Computed values

[r²SCAN with HSE06 band edges] TiCo₂Ga/β-Ga₂O₃(100) contact (remark: this method failed its lab check): Schottky barrier Φn = 0.10 eV, Schottky barrier Φp = 4.08 eV
[r²SCAN+rVV10] titanium aluminide (101) deposited on yttrium fluoride (111): film–substrate separation = 1.74 Å
[r²SCAN+rVV10 with HSE06 band edges] Nb₃B₂(100) (P4/mbm) on a Ba₃Nb₂O₈(011̄2) (R3̄m) substrate (remark: this method failed a lab check: a barrier's change between two metals on one substrate): Schottky barrier Φn = 1.65 eV, Schottky barrier Φp = 4.54 eV
[r²SCAN+rVV10 with HSE06 band edges] bismuth vanadate (010) (Pbcn)/disilicon dinitride oxide (110) (Cmc2₁) interface: valence band offset of the film with respect to the substrate = -0.36 eV, conduction band offset of the film with respect to the substrate = -3.46 eV
[dielectric-dependent PBE0] Dy₀.₉Si₀.₁O₁.₅₅ on top of gallium nitride (remark: a learned potential made the glass; 4f levels left out): calculated gate dielectric bandgap = 5.625 eV
[r²SCAN+rVV10] platinum(111) deposited on ceria(111): film–substrate separation = 2.05 Å
[HSE06 + spin-orbit coupling] Ga₀.₈₇₅In₀.₁₂₅N/Ga₀.₅₆₂₅Al₀.₄₃₇₅N interface grown on GaN(0001): conduction band offset of the second layer with respect to the first layer = 0.841 eV, calculated band gap Eg of the first layer = 2.746 eV, calculated band gap Eg of the second layer = 4.003 eV
[r²SCAN+rVV10] titanium hydride (112) (I4/mmm) grown on lithium niobate (112̄0) (R3c) (remark: this method failed a lab check: work of separation): interface separation energy = 2.16 J m-2
[r²SCAN+rVV10] titanium carbide (100) contact to 1L-MoSe₂: rigid work of separation = 0.446 J m-2, vertical separation dz at the interface = 3.212 Å, work function Φ of the contact = 4.632 eV, shift of the vacuum level caused by the 2D overlayer = -0.063 eV
[r²SCAN with HSE06 band edges] Ti3Au on CdS(10-10) (remark: this method failed its lab check): Schottky barrier Φn = 0.14 eV, Schottky barrier Φp = 2.02 eV
[r²SCAN+rVV10] carbon(110) (Fd3̄m) grown on nickel monoaluminide (110) (Pm3̄m) (remark: an idealized interface; this method failed its lab check): inverse interfacial capacitance density in the optical limit = -3.9 m²/F, added EOT (electronic response only) = -1.3 Å
[r²SCAN+rVV10] Cu3Au(111) on Co-ended CoSi(111) (FeSi structure): work of interfacial separation per unit area = 2.69 J m-2, work of adhesion (capped at twice the metal surface energy) = 2.69 J m-2, wetting angle = 49 degrees, film–substrate separation = 1.53 Å
[r²SCAN+rVV10] P4/nmm LaOF(100) on monolayer WSe2 (remark: an idealized interface; this method failed its lab check): inverse interfacial capacitance density including ionic relaxation = 6.9 m²/F, relaxed-ion interfacial contribution to the equivalent oxide thickness = 2.4 Å
[r²SCAN+rVV10 with HSE06 band edges] calcium selenide (100) (Fm3̄m)/ruthenium monosilicide (100) (P2₁3) interface: valence band offset of the film with respect to the substrate = -1.12 eV, conduction band offset of the film with respect to the substrate = 1.03 eV
[r²SCAN+rVV10 with HSE06 band edges] aluminum(111) contact to 1L-GaSe (remark: this method failed a lab check: a barrier's change between two contacts, against spectra): Schottky barrier Φn = 0.755 eV, Schottky barrier Φp = 2.233 eV
[a dielectric-dependent hybrid + spin-orbit coupling] β-Ga2O3/β-Ga1.75In0.25O3 interface grown on β-Ga1.75In0.25O3(010) (remark: this method failed a lab check: barrier for holes): valence band offset of the first layer with respect to the second layer = 0.071 eV
[r²SCAN+rVV10 with HSE06 band edges] molybdenum(111) (Im3̄m) on an yttrium oxyfluoride (0001) (R3̄m) substrate (remark: this method failed a lab check: a barrier's change between two metals on one substrate): Schottky barrier Φn = 2.07 eV, Schottky barrier Φp = 4.59 eV
[HSE06] Se replacing Si at the interface between C49-TiSi₂(131) and Si(111), incorporated dose: 1.3x10^14 at/cm2 (remark: a nearly equal site gives another shift; the reference site may not be converged; an idealized interface; the same calculation in r2SCAN failed its lab check): ΔE_seg (bulk Si → interface) = -2.14 eV, segregation energy E_seg referenced to C49-TiSi₂ bulk (negative = favors interface) = -1.78 eV, dopant partition energy in C49-TiSi₂ relative to the interior of silicon = -0.37 eV
[r²SCAN with HSE06 band edges] palladium silicide/4H-SiC(0001̄) contact (remark: this method failed its lab check): Schottky barrier Φn = 0.93 eV, Schottky barrier Φp = 2.21 eV
[r²SCAN+rVV10] platinum(II) sulfide (110) (P4₂/mmc) grown on Sm₂O₂Se(011̄1) (P3̄m1): interface separation energy = 0.98 J m-2, closest atomic contact across the interface = 2.17 Å, interface dipole barrier = 1.69 eV
[r2SCAN] V₃Ir/SiGe(110) contact: interfacial energy σ = 0.94 J m-2
[r²SCAN+rVV10 with HSE06 band edges] PtTeS/tin disulfide bilayer (remark: this method failed a lab check: barrier for holes): valence band offset of the bottom layer with respect to the top layer = -0.926 eV
[r²SCAN+rVV10 with HSE06 band edges] Al(001) on LaScO3(100) (orthorhombic perovskite structure): Schottky barrier Φn = 1.98 eV
[r²SCAN+rVV10 with HSE06 band edges] aluminum fluoride (011̄2) (R3̄c)/dicalcium germanide (001) (Pnma) interface: valence band offset of the film with respect to the substrate = -8.04 eV, conduction band offset of the film with respect to the substrate = 2.01 eV